1. CsRbIn2Br4 [C2], ordered C2 structure with 67% unlike-atom pairs: DFT-r2SCAN relative energy vs. the C2 ordering with 100% heteroatomic pairs -2.934 meV atom⁻¹